Relaxed structures from a DFT study of an O vacancy near the interface of orthorhombic Hf0.5Zr0.5O2(100) on amorphous Al2O3

They can include metastable forms and reference structures, such as a clean host or a free molecule. Learned potentials proposed many of the starting structures, and made any amorphous part.

A periodic cell (Al54Hf25O180Zr25), relaxed in r2SCAN:
284
Lattice="11.3069 0 0 0.0483 11.343 0 0 0 24.4208" pbc="T T T"
O 6.183 1.606 0.116
O 7.095 3.994 0.099
O 3.603 8.208 0.111
O 7.486 8.735 0.126
O 4.476 10.797 0.078
O 1.375 3.438 0.153
O 4.672 4.504 0.243
O 8.609 6.15 0.164
O 8.91 2.184 0.446
O 10.069 10.118 0.376
O 11.11 6.478 0.525
O 1.798 11.016 0.528
Zr 6.412 11.105 0.959
Zr 1.904 1.684 1.14
Zr 4.129 6.416 1.067
Zr 8.861 4.285 1.165
Zr 11.093 8.362 1.232
Hf 1.069 5.09 1.424
Hf 5.531 3.054 1.477
Hf 7.536 7.242 1.514
Hf 3.241 9.758 1.458
Hf 9.865 0.639 1.552
O 3.783 1.831 1.794
O 10.654 4.022 2.047
O 8.168 10.964 1.963
O 1.546 8.601 2.062
O 5.928 6.184 2.238
O 9.445 7.938 2.418
O 0.416 1.148 2.496
O 2.799 5.648 2.532
O 5.086 10.219 2.457
O 7.316 3.418 2.578
O 6.062 1.223 2.707
O 3.865 8.009 2.729
O 1.64 3.405 2.759
O 8.371 5.691 2.79
O 10.582 10.284 2.841
O 0.379 6.391 3.107
O 7.1 8.557 3.113
O 2.648 10.939 3.123
O 9.391 1.774 3.202
O 4.882 3.946 3.228
Zr 4.358 0.638 3.733
Zr 8.82 9.665 3.721
Zr 11.158 2.898 3.78
Zr 2.121 7.435 3.796
Zr 6.6 5.134 3.872
Hf 7.561 1.846 4.083
Hf 3.074 4.094 4.113
Hf 9.886 6.376 4.085
Hf 5.332 8.652 4.097
Hf 0.812 10.9 4.098
O 3.173 2.025 4.604
O 9.986 4.339 4.634
O 0.944 8.857 4.64
O 7.724 11.117 4.619
O 5.442 6.612 4.702
O 0.154 1.278 5.123
O 2.422 5.83 5.139
O 9.22 8.1 5.101
O 4.699 10.387 5.117
O 6.941 3.534 5.202
O 5.81 1.299 5.359
O 1.303 3.562 5.361
O 8.096 5.837 5.381
O 3.563 8.126 5.384
O 10.375 10.365 5.417
O 8.849 2.013 5.823
O 4.345 4.278 5.846
O 11.13 6.561 5.813
O 6.626 8.836 5.809
O 2.095 11.067 5.83
Zr 1.968 1.793 6.389
Zr 8.756 4.084 6.415
Zr 4.243 6.363 6.422
Zr 11.025 8.633 6.412
Zr 6.521 10.895 6.399
Hf 9.994 0.601 6.723
Hf 5.518 2.863 6.745
Hf 0.989 5.144 6.716
Hf 7.778 7.42 6.729
Hf 3.269 9.692 6.752
O 3.814 1.683 7.263
O 10.604 3.972 7.257
O 6.094 6.248 7.267
O 1.557 8.541 7.292
O 8.347 10.773 7.289
O 0.478 1.1 7.725
O 2.759 5.644 7.731
O 7.298 3.391 7.791
O 9.555 7.933 7.777
O 5.067 10.18 7.788
O 1.662 3.37 7.944
O 6.177 1.127 8.011
O 8.464 5.666 7.986
O 3.914 7.94 8.017
O 10.702 10.193 8.034
O 9.414 1.713 8.47
O 4.939 3.956 8.477
O 0.401 6.256 8.464
O 7.192 8.488 8.471
O 2.702 10.779 8.503
Zr 4.401 0.572 9.043
Zr 11.14 2.834 8.991
Zr 6.652 5.14 9.033
Zr 2.137 7.389 9.032
Zr 8.905 9.687 9.074
Hf 3.122 4.006 9.301
Hf 7.625 1.823 9.421
Hf 9.9 6.361 9.365
Hf 5.407 8.551 9.418
Hf 0.863 10.838 9.358
O 3.215 1.978 9.887
O 10.039 4.323 9.932
O 5.374 6.5 9.85
O 0.979 8.807 9.955
O 7.756 11.123 9.954
O 0.218 1.211 10.312
O 2.467 5.715 10.264
O 6.976 3.548 10.407
O 9.303 8.093 10.449
O 1.294 3.478 10.473
O 4.763 10.311 10.483
O 8.08 5.85 10.561
O 10.361 10.394 10.633
O 5.789 1.294 10.652
O 3.555 8.05 10.705
O 6.752 8.817 11.039
O 8.876 1.976 11.153
O 4.341 4.209 11.209
O 11.125 6.573 11.174
O 2.137 10.99 11.209
Zr 1.901 1.734 11.579
Zr 8.678 4.125 11.674
Zr 4.129 6.246 11.663
Zr 11.064 8.689 11.69
Zr 6.548 10.814 11.69
Hf 0.897 4.986 11.753
Hf 7.913 7.379 11.993
Hf 9.989 0.54 12.145
Hf 5.466 2.726 12.105
Hf 3.382 9.626 12.064
O 5.949 6.738 12.384
O 10.554 4.062 12.551
O 3.689 1.769 12.653
O 8.463 10.547 12.663
O 2.267 5.957 12.786
O 1.558 8.536 12.783
O 0.363 1.357 12.919
O 7.165 3.394 13.001
O 1.679 3.391 13.053
O 8.374 5.679 13.121
O 6.297 0.92 13.151
O 9.739 7.976 13.241
O 5.192 9.874 13.189
O 11.03 10.227 13.181
O 3.902 7.657 13.467
O 9.483 1.956 13.848
Al 11.135 2.866 13.784
O 7.404 8.224 13.841
Al 5.674 7.719 13.94
O 2.859 10.42 13.897
Al 3.054 2.772 14.006
Al 2.251 7.228 14.032
O 4.446 3.829 14.069
Al 8.761 9.44 14.084
Al 1.188 9.916 14.183
Al 8.02 2.72 14.376
Al 6.457 0.303 14.775
Al 7.703 5.746 14.75
O 5.927 6.039 14.872
Al 10.228 7.266 14.95
Al 4.251 9.976 14.953
Al 4.415 5.143 15.193
O 7.841 10.54 15.231
O 0.04 3.729 15.267
O 1.553 8.38 15.273
O 2.464 2.027 15.383
O 8.231 4.165 15.393
O 2.66 5.825 15.362
O 7.025 1.797 15.475
O 5.307 8.552 15.485
O 10.007 9.037 15.528
Al 0.73 5.257 15.583
O 0.783 10.982 15.631
O 8.771 6.678 15.846
O 5.115 11.334 15.777
Al 1.657 0.978 16.418
O 3.255 9.926 16.473
Al 11.039 9.995 16.614
Al 2.216 8.65 16.935
Al 8.28 10.286 16.918
O 4.359 4.844 16.964
Al 6.085 8.218 17.023
Al 8.521 3.969 17.102
Al 7.206 1.852 17.184
O 8.953 2.288 17.355
O 1.102 5.279 17.353
O 7.81 8.688 17.415
Al 2.857 5.664 17.517
O 6.541 6.548 17.52
O 9.842 10.949 17.471
Al 4.326 11.021 17.451
O 6.77 3.515 17.553
O 7.28 0.205 17.738
O 0.487 1.479 17.686
O 2.77 0.657 17.784
Al 8.502 6.987 17.754
O 3.06 7.385 17.785
O 0.74 9.189 17.825
Al 5.838 4.97 17.912
O 5.27 9.451 17.957
Al 10.147 1.265 18.151
O 8.87 5.216 18.188
O 10.29 7.213 18.316
Al 0.143 5.899 18.689
O 5.073 0.444 18.904
Al 1.639 1.119 19.113
O 3.096 5.369 19.332
Al 11.337 8.396 19.331
Al 6.88 0.101 19.46
O 1.175 7.033 19.553
Al 4.945 9.192 19.632
O 10.156 2.113 19.746
O 1.646 2.868 19.739
O 5.864 4.912 19.666
O 7.916 6.911 19.799
Al 3.006 7.26 19.796
O 10.792 4.761 19.858
O 4.931 7.463 19.894
O 3.18 9.216 19.851
O 0.503 11.24 19.939
O 8.68 0.17 20.117
Al 8.994 5.204 20.081
O 6.786 1.721 20.215
O 9.808 8.963 20.16
Al 3.01 3.905 20.27
O 6.322 10.053 20.349
O 2.762 0.569 20.442
Al 4.434 1.114 20.4
O 4.427 2.879 20.362
Al 0.044 3.201 20.407
O 8.097 3.743 20.385
Al 6.262 6.467 20.361
Al 8.566 1.989 20.628
Al 6.251 3.417 20.601
Al 2.034 10.293 20.738
Al 10.224 10.655 20.671
O 0.799 9.008 20.985
Al 8.869 7.78 21.176
O 9.265 6.071 21.634
O 2.992 7.213 21.821
O 5.004 0.353 21.936
O 2.469 4.335 21.946
O 0.189 2.76 22.112
O 6.359 6.257 22.098
O 7.691 8.776 22.058
Al 6.308 10.321 22.111
O 8.722 2.074 22.39
O 6.223 3.506 22.366
Al 0.244 8.165 22.415
O 2.771 10.161 22.407
O 10.307 10.642 22.419
O 0.427 6.402 22.454
O 5.259 8.923 22.551
Al 2.087 5.942 22.663
Al 3.551 8.601 22.811
Al 1.762 3.004 22.914
O 9.839 8.07 22.913
Al 3.655 0.19 23.098
Al 6.549 7.812 23.126
Al 10.043 6.038 23.33
O 2.718 1.633 23.37
Al 10.166 2.487 23.41
Al 8.825 9.641 23.428
O 7.419 10.924 23.384
Al 7.345 2.486 23.492
Al 6.031 4.993 23.452
O 10.011 4.245 23.77
O 0.815 8.974 23.833
Al 0.249 10.724 23.825
O 11.131 1.145 24.253
O 2.397 5.872 24.387
O 5.911 6.712 24.355

A periodic cell (Al54Hf25O180Zr25, charge +2), relaxed in HSE06:
284
Lattice="11.3069 0 0 0.0483 11.343 0 0 0 24.4208" pbc="T T T"
O 6.199 1.588 0.121
O 7.103 3.969 0.104
O 3.616 8.176 0.124
O 7.527 8.671 0.088
O 4.484 10.758 0.09
O 1.389 3.386 0.211
O 4.69 4.494 0.245
O 8.627 6.105 0.179
O 10.066 10.072 0.375
O 8.929 2.181 0.469
O 11.129 6.466 0.517
O 1.804 10.99 0.517
Zr 6.401 11.108 0.956
Zr 4.143 6.385 1.063
Zr 1.912 1.625 1.162
Zr 8.862 4.26 1.166
Zr 11.096 8.325 1.231
Hf 1.072 5.071 1.434
Hf 5.534 3.045 1.476
Hf 7.546 7.224 1.5
Hf 3.239 9.736 1.467
Hf 9.858 0.618 1.552
O 3.778 1.829 1.824
O 8.151 10.954 1.957
O 10.641 4.057 2.086
O 1.53 8.621 2.075
O 5.916 6.208 2.244
O 9.44 7.936 2.412
O 0.403 1.153 2.499
O 2.79 5.658 2.536
O 5.073 10.232 2.472
O 7.301 3.428 2.583
O 6.054 1.226 2.712
O 3.845 8.019 2.744
O 1.616 3.415 2.805
O 8.355 5.685 2.798
O 10.551 10.3 2.858
O 0.374 6.433 3.094
O 7.09 8.566 3.094
O 2.637 10.979 3.106
O 9.386 1.79 3.197
O 4.876 3.968 3.222
Zr 4.34 0.657 3.721
Zr 8.785 9.671 3.693
Zr 11.135 2.907 3.781
Zr 2.103 7.445 3.785
Zr 6.58 5.148 3.859
Hf 7.553 1.866 4.073
Hf 3.065 4.105 4.115
Hf 9.876 6.39 4.066
Hf 5.322 8.669 4.083
Hf 0.796 10.915 4.092
O 3.189 2.048 4.639
O 7.732 11.139 4.625
O 10.007 4.364 4.669
O 5.455 6.64 4.717
O 0.958 8.884 4.651
O 0.152 1.301 5.124
O 2.413 5.852 5.135
O 9.216 8.122 5.073
O 4.691 10.412 5.119
O 6.935 3.562 5.192
O 5.806 1.324 5.366
O 1.307 3.572 5.41
O 8.091 5.856 5.382
O 3.559 8.145 5.395
O 10.383 10.388 5.43
O 8.853 2.064 5.811
O 4.345 4.333 5.845
O 11.135 6.603 5.801
O 6.628 8.889 5.796
O 2.099 11.116 5.829
Zr 1.95 1.808 6.391
Zr 8.745 4.111 6.393
Zr 4.226 6.391 6.401
Zr 11.011 8.653 6.381
Zr 6.515 10.925 6.368
Hf 9.979 0.638 6.702
Hf 5.49 2.904 6.726
Hf 0.971 5.178 6.71
Hf 7.754 7.451 6.693
Hf 3.264 9.727 6.735
O 3.783 1.752 7.307
O 10.578 4.045 7.308
O 6.065 6.315 7.276
O 1.534 8.639 7.31
O 8.315 10.85 7.295
O 0.452 1.141 7.723
O 2.736 5.696 7.723
O 9.51 7.986 7.723
O 7.255 3.45 7.757
O 5.058 10.234 7.801
O 6.15 1.185 8.006
O 1.616 3.418 8.03
O 8.438 5.702 7.984
O 3.9 7.996 8.031
O 10.64 10.228 8.028
O 9.406 1.821 8.445
O 0.393 6.349 8.448
O 4.909 4.026 8.493
O 7.162 8.547 8.475
O 2.702 10.85 8.507
Zr 4.408 0.608 9.011
Zr 11.101 2.907 9.001
Zr 6.617 5.21 9.001
Zr 2.12 7.426 8.999
Zr 8.845 9.737 9.057
Hf 3.097 4.048 9.331
Hf 9.872 6.444 9.304
Hf 0.827 10.808 9.272
Hf 7.593 1.92 9.357
Hf 5.384 8.608 9.414
O 3.258 2.015 9.941
O 5.36 6.568 9.878
O 0.945 8.829 9.922
O 7.749 11.228 9.939
O 10.14 4.452 10.004
O 0.201 1.211 10.277
O 7.024 3.652 10.329
O 2.444 5.767 10.255
O 9.312 8.149 10.341
O 8.073 5.961 10.54
O 4.764 10.371 10.528
O 1.323 3.484 10.645
O 5.78 1.394 10.671
O 3.531 8.105 10.72
O 10.366 10.453 10.652
O 8.954 2.164 11.054
O 6.808 8.943 11.077
O 11.083 6.681 11.215
O 2.124 10.941 11.219
O 4.314 4.268 11.289
Zr 1.917 1.587 11.453
Zr 8.626 4.236 11.611
Zr 4.095 6.305 11.641
Zr 11.037 8.742 11.643
Zr 6.565 10.925 11.655
Hf 0.787 5.074 11.768
Hf 10.074 0.799 11.969
Hf 7.88 7.443 12
Hf 3.43 9.606 12.13
Hf 5.334 2.731 12.202
O 5.907 6.845 12.392
O 10.472 4.22 12.629
O 8.477 11.028 12.593
O 2.208 6.035 12.739
O 3.396 1.893 12.785
O 1.47 8.617 12.83
O 0.436 1.698 12.868
O 7.1 3.379 12.924
O 9.415 8.486 12.936
O 8.334 5.686 13.073
O 6.026 0.94 13.155
O 5.252 9.824 13.276
O 10.992 10.446 13.287
O 3.857 7.675 13.472
O 9.477 2.026 13.807
O 1.374 3.876 13.823
Al 9.301 10.055 13.849
Al 10.97 3.047 13.862
Al 5.622 7.589 14.021
O 2.873 10.403 13.96
Al 2.85 2.872 14.12
Al 2.276 7.156 14.096
O 4.393 3.676 14.192
O 7.42 7.811 14.186
Al 1.2 9.869 14.223
Al 7.946 2.699 14.293
Al 6.389 0.255 14.725
Al 7.679 5.691 14.719
O 5.871 5.893 14.854
Al 4.251 9.881 15.014
O 7.895 10.537 15.06
Al 4.423 5.02 15.283
O 2.681 5.66 15.338
O 1.538 8.271 15.303
O 7.061 1.716 15.4
O 8.172 4.083 15.368
O 9.97 9.214 15.449
Al 8.6 8.103 15.451
O 5.217 8.408 15.546
O 10.872 3.809 15.598
O 2.117 2.531 15.71
Al 1.293 4.283 15.707
O 0.835 10.994 15.672
O 5.113 11.251 15.801
O 8.788 6.479 15.967
Al 1.582 1.032 16.526
O 3.257 9.854 16.545
Al 11.054 10.003 16.648
Al 9.402 3.905 16.656
Al 8.242 10.42 16.816
O 4.387 4.831 17.039
Al 2.211 8.564 16.966
O 7.818 8.676 17.002
Al 7.337 1.972 17.098
Al 6.032 8.092 17.065
O 9.087 2.254 17.278
O 1.258 5.012 17.383
O 9.814 10.907 17.453
Al 4.335 10.977 17.48
O 6.613 6.455 17.558
O 7.27 0.282 17.679
O 6.458 3.228 17.744
Al 2.94 5.612 17.681
O 2.79 0.693 17.755
O 0.423 1.395 17.798
Al 8.553 6.615 17.841
O 3.122 7.332 17.789
O 0.714 9.114 17.815
Al 5.913 4.814 17.952
O 5.371 9.405 17.979
O 9.052 4.902 18.076
Al 10.057 1.155 18.332
O 10.318 7.054 18.317
Al 0.226 5.775 18.652
O 5.052 0.323 18.964
Al 1.652 1.076 19.165
Al 0.037 8.28 19.317
Al 6.873 0.115 19.406
O 3.161 5.348 19.45
O 1.24 6.965 19.47
O 5.876 4.869 19.707
O 8.014 6.74 19.721
Al 5.016 9.193 19.666
O 10.2 2.148 19.828
O 1.704 2.822 19.78
O 8.833 0.202 19.896
O 10.892 4.722 19.896
Al 3.07 7.239 19.862
O 5.02 7.454 19.9
O 3.236 9.167 19.867
O 0.531 11.169 19.958
Al 9.089 5.061 20.075
O 9.819 8.88 20.123
Al 3.069 3.851 20.338
O 2.775 0.496 20.446
Al 4.447 1.051 20.442
O 6.818 1.605 20.351
O 4.459 2.805 20.396
O 8.103 3.676 20.39
Al 6.319 6.404 20.36
O 6.427 10.05 20.351
Al 0.121 3.172 20.474
Al 6.275 3.344 20.583
Al 10.258 10.567 20.646
Al 8.6 1.962 20.662
Al 2.052 10.217 20.744
O 0.815 8.914 20.958
Al 8.924 7.685 21.183
O 9.305 5.98 21.622
O 3.025 7.176 21.832
O 4.981 0.28 21.963
O 2.506 4.287 21.995
O 7.728 8.695 22.02
O 6.424 6.227 22.093
Al 6.313 10.303 22.112
O 0.232 2.734 22.17
O 8.747 2.028 22.42
O 6.249 3.486 22.362
Al 0.27 8.113 22.422
O 2.768 10.099 22.417
O 10.286 10.569 22.395
O 0.462 6.357 22.454
O 5.288 8.886 22.531
Al 2.116 5.902 22.679
Al 3.588 8.564 22.825
O 9.861 7.997 22.887
Al 1.793 2.976 22.974
Al 3.632 0.133 23.122
Al 6.582 7.771 23.107
Al 10.065 5.995 23.333
O 2.733 1.594 23.41
Al 10.184 2.461 23.437
Al 6.056 4.97 23.444
Al 8.83 9.581 23.41
O 7.419 10.864 23.391
Al 7.349 2.475 23.482
O 10.035 4.215 23.8
O 0.805 8.944 23.837
Al 0.229 10.68 23.823
O 11.118 1.09 24.258
O 5.915 6.684 24.339
O 2.413 5.833 24.399

A periodic cell (Al54Hf25O180Zr25, charge +2), relaxed in HSE06:
284
Lattice="11.3069 0 0 0.0483 11.343 0 0 0 24.4208" pbc="T T T"
O 6.192 1.591 0.112
O 7.099 3.969 0.082
O 3.614 8.171 0.116
O 7.516 8.667 0.08
O 4.48 10.755 0.081
O 1.396 3.379 0.209
O 4.684 4.493 0.234
O 8.627 6.103 0.189
O 10.057 10.069 0.374
O 8.924 2.18 0.471
O 11.128 6.467 0.521
O 1.799 10.985 0.507
Zr 6.396 11.112 0.941
Zr 4.14 6.383 1.049
Zr 1.912 1.615 1.152
Zr 8.852 4.257 1.165
Zr 11.093 8.327 1.229
Hf 1.072 5.071 1.426
Hf 9.853 0.623 1.547
Hf 5.529 3.051 1.467
Hf 7.541 7.229 1.494
Hf 3.238 9.737 1.457
O 3.776 1.839 1.817
O 8.144 10.96 1.948
O 10.638 4.072 2.081
O 1.527 8.633 2.072
O 5.904 6.226 2.238
O 9.434 7.944 2.409
O 0.399 1.168 2.495
O 2.785 5.675 2.537
O 5.07 10.244 2.465
O 7.29 3.442 2.571
O 6.051 1.239 2.706
O 3.838 8.036 2.746
O 1.612 3.435 2.809
O 8.347 5.695 2.798
O 10.547 10.312 2.855
O 0.373 6.452 3.093
O 7.086 8.576 3.089
O 2.634 11.004 3.086
O 9.383 1.808 3.187
O 4.867 3.983 3.215
Zr 4.335 0.677 3.708
Zr 8.774 9.691 3.683
Zr 11.129 2.93 3.772
Zr 2.1 7.463 3.78
Zr 6.569 5.17 3.853
Hf 7.549 1.888 4.062
Hf 3.059 4.132 4.113
Hf 9.87 6.417 4.055
Hf 5.317 8.693 4.076
Hf 0.794 10.943 4.079
O 3.19 2.076 4.631
O 0.969 8.911 4.644
O 7.726 11.165 4.611
O 10.003 4.391 4.658
O 5.45 6.662 4.718
O 0.155 1.33 5.118
O 9.218 8.15 5.065
O 4.688 10.439 5.111
O 6.932 3.588 5.18
O 2.414 5.883 5.156
O 5.806 1.353 5.363
O 1.307 3.606 5.415
O 8.084 5.887 5.37
O 3.57 8.169 5.405
O 10.392 10.419 5.421
O 8.86 2.1 5.792
O 4.34 4.371 5.845
O 11.136 6.632 5.796
O 6.63 8.924 5.781
O 2.098 11.145 5.814
Zr 1.956 1.84 6.38
Zr 8.751 4.142 6.37
Zr 4.223 6.422 6.408
Zr 11.034 8.685 6.365
Zr 6.511 10.958 6.361
Hf 9.991 0.678 6.683
Hf 5.482 2.938 6.718
Hf 0.982 5.222 6.719
Hf 7.751 7.49 6.672
Hf 3.262 9.76 6.733
O 3.784 1.793 7.29
O 10.582 4.108 7.3
O 6.06 6.372 7.271
O 1.549 8.645 7.301
O 8.326 10.898 7.261
O 0.46 1.192 7.719
O 7.25 3.489 7.732
O 9.514 8.028 7.701
O 2.75 5.735 7.79
O 5.06 10.27 7.794
O 6.144 1.225 8.008
O 1.627 3.471 8.037
O 8.433 5.734 7.953
O 10.668 10.271 8.007
O 3.889 8.042 8.078
O 9.416 1.889 8.416
O 4.904 4.078 8.495
O 0.406 6.389 8.452
O 7.164 8.602 8.46
O 2.709 10.913 8.467
Zr 4.392 0.674 9.008
Zr 11.107 2.974 8.992
Zr 6.639 5.242 8.97
Zr 2.112 7.468 9.039
Zr 8.885 9.769 9.003
Hf 7.606 1.983 9.325
Hf 9.85 6.509 9.277
Hf 0.844 10.914 9.268
Hf 3.084 4.132 9.355
Hf 5.387 8.677 9.412
O 3.29 2.114 9.933
O 5.399 6.606 9.877
O 1.006 8.917 9.908
O 7.809 11.285 9.884
O 10.146 4.5 10.027
O 0.178 1.31 10.268
O 7.065 3.71 10.288
O 9.275 8.227 10.303
O 2.451 5.846 10.432
O 8.081 6.007 10.527
O 4.793 10.45 10.502
O 1.329 3.576 10.643
O 10.414 10.492 10.64
O 5.831 1.457 10.677
O 3.612 8.148 10.818
O 8.929 2.175 11.051
O 11.008 6.764 11.062
O 6.795 8.996 11.089
O 2.149 11.144 11.075
O 4.374 4.277 11.307
Zr 1.898 1.751 11.456
Zr 6.677 10.974 11.54
Zr 8.606 4.251 11.594
Zr 4.267 6.3 11.602
Zr 11.07 8.786 11.635
Hf 0.614 5.178 11.773
Hf 10.08 0.812 11.958
Hf 7.915 7.494 12.007
Hf 3.326 9.775 12.052
Hf 5.298 2.703 12.257
O 5.978 6.868 12.391
O 10.433 4.137 12.634
O 1.571 8.902 12.645
O 8.49 11.005 12.561
O 3.414 1.88 12.796
O 0.434 1.646 12.861
O 7.111 3.293 12.927
O 9.473 8.484 12.906
O 5.913 0.713 13.147
O 8.36 5.711 13.067
O 1.189 6.307 13.182
O 10.983 10.455 13.3
O 4.881 9.236 13.364
O 9.501 1.944 13.815
O 3.879 6.607 13.762
Al 9.304 10.043 13.85
Al 11.005 2.988 13.866
O 1.426 3.749 13.856
Al 5.616 7.555 14.037
O 2.883 10.566 13.967
O 7.406 8.002 14.127
Al 2.903 2.813 14.193
O 4.414 3.683 14.186
Al 1.245 9.923 14.184
Al 7.995 2.652 14.295
Al 2.211 6.828 14.405
Al 7.788 5.589 14.732
Al 6.4 0.253 14.763
O 6.068 5.857 14.862
Al 4.178 9.779 15.022
Al 4.457 5.184 15.106
O 7.936 10.612 15.055
O 1.664 8.287 15.251
O 6.998 1.752 15.384
O 8.278 4.012 15.368
Al 8.552 8.097 15.44
O 9.944 9.18 15.439
O 10.887 3.659 15.616
O 2.535 5.468 15.562
O 5.085 8.231 15.615
O 0.819 10.941 15.684
O 2.168 2.433 15.772
Al 1.276 4.112 15.803
O 5.139 11.119 15.784
O 8.793 6.479 15.949
Al 1.59 0.943 16.554
O 3.229 9.854 16.567
Al 11.023 9.954 16.637
Al 9.453 3.8 16.693
Al 8.231 10.411 16.808
O 4.451 4.939 16.918
Al 2.198 8.56 16.977
O 7.764 8.69 16.961
Al 7.314 1.956 17.097
Al 6.015 8.042 17.083
O 9.069 2.175 17.298
O 1.196 4.856 17.486
Al 4.344 10.931 17.489
O 9.801 10.851 17.469
Al 2.911 5.543 17.575
O 6.665 6.438 17.595
O 7.242 0.263 17.664
O 6.448 3.213 17.75
O 2.791 0.641 17.794
O 0.414 1.342 17.805
Al 8.574 6.542 17.837
O 3.039 7.279 17.778
O 0.684 9.063 17.801
Al 5.899 4.81 17.908
O 5.35 9.369 17.986
O 9.103 4.844 18.064
O 10.313 7.01 18.326
Al 10.051 1.087 18.363
Al 0.208 5.714 18.692
O 5.051 0.304 18.961
Al 1.642 1.047 19.178
Al 11.33 8.234 19.318
Al 6.862 0.091 19.397
O 3.165 5.298 19.378
O 1.215 6.918 19.507
O 5.861 4.841 19.679
O 8.033 6.685 19.737
Al 5.003 9.156 19.673
O 10.194 2.123 19.832
O 1.69 2.786 19.793
Al 3.054 7.179 19.806
O 8.836 0.175 19.883
O 5.011 7.416 19.872
O 3.22 9.129 19.853
O 10.869 4.702 19.968
O 0.518 11.141 19.957
Al 9.079 5.042 20.126
O 9.808 8.845 20.125
O 6.819 1.58 20.345
Al 3.059 3.831 20.309
Al 6.314 6.368 20.333
O 6.418 10.025 20.344
Al 4.431 1.026 20.434
O 4.447 2.778 20.381
O 8.09 3.655 20.387
O 2.764 0.466 20.462
Al 0.112 3.142 20.489
Al 6.26 3.321 20.556
Al 10.255 10.528 20.646
Al 8.594 1.943 20.659
Al 2.046 10.182 20.739
O 0.796 8.899 20.96
Al 8.916 7.66 21.194
O 9.28 5.962 21.667
O 3.026 7.147 21.817
O 4.975 0.264 21.956
O 2.499 4.272 21.974
O 7.724 8.684 22.017
O 6.408 6.216 22.074
Al 6.306 10.29 22.103
O 0.227 2.711 22.183
O 6.232 3.475 22.342
O 8.74 2.021 22.419
Al 0.264 8.098 22.426
O 2.764 10.07 22.411
O 10.271 10.559 22.394
O 0.455 6.345 22.463
O 5.28 8.87 22.515
Al 2.111 5.886 22.664
Al 3.583 8.535 22.809
O 9.857 7.991 22.895
Al 1.794 2.966 22.967
Al 3.62 0.115 23.106
Al 6.574 7.758 23.091
Al 10.065 5.987 23.349
O 2.729 1.58 23.405
Al 10.176 2.456 23.439
Al 6.046 4.962 23.421
Al 8.824 9.573 23.406
O 7.409 10.857 23.383
Al 7.333 2.476 23.462
O 10.038 4.208 23.81
O 0.797 8.94 23.836
Al 0.216 10.674 23.818
O 11.109 1.082 24.259
O 5.913 6.673 24.326
O 2.41 5.824 24.389
